glassy La$_2$O$_3$–Ta$_2$O$_5$ (60 mol% La$_2$O$_3$, 40 mol% Ta$_2$O$_5$) by r2SCAN+rVV10 (remark: a learned potential made the glass) -> c$_v$ (harmonic, 100 K) 0.150 J/g·K, c$_v$ (harmonic, 150 K) 0.211 J/g·K, c$_v$ (harmonic, 200 K) 0.254 J/g·K, c$_v$ (harmonic, 250 K) 0.286 J/g·K, c$_v$ (harmonic, 300 K) 0.308 J/g·K, c$_v$ (harmonic, 400 K) 0.337 J/g·K